At the DFT-PBEsol level, Ga1 N4 Sc2 Y1 (R3m) shows a mean electron effective mass of 0.31 m_e.

According to TASK, P1 Rb1 Sn1 (P3m1) has a mean electron effective mass of 0.19 m_e.